First-principles data

Mo3CoPt2Si3 (P3m1) / PET-OMat-S (machine-learned potential) / lowest q = 0 optical phonon frequency ν_opt (minus sign if imaginary) 48.24 cm⁻¹
hexagonal Fe2SSe (P-6m2, #187) / DFT-PBE / lowest q = 0 optical phonon frequency ν_opt (minus sign if imaginary) 112.2 cm⁻¹